First-principles data

At the DFT-HSE06 level, Nb on Sn's site next to Zn on Sn's site in rutile SnO2 [P42/mnm] (charge 0, spin 1/2, about Cs symmetry, nucleus: Sn with 6 O at 2.00 to 2.17 Å, 2.17 Å from the atom with the most spin) (remark: the isotropic part lacks core polarization) shows a principal ¹¹⁹Sn hyperfine value (smallest in size) of 107 MHz, a principal ¹¹⁹Sn hyperfine value (middle in size) of 113 MHz and a principal ¹¹⁹Sn hyperfine value (largest in size) of 128 MHz.